Computed values

crystal  case  theory  remark  segregation energy at the most stable site, relative to the most stable site in bulk Ru (negative = bound) [eV]
O at the symmetric (10$\bar{1}$3)[1$\bar{2}$10] tilt GB in Ru (hcp)  solute coverage 1.5 atoms/nm²  PBEsol  the same calculation in r2SCAN missed its lab check  -1.16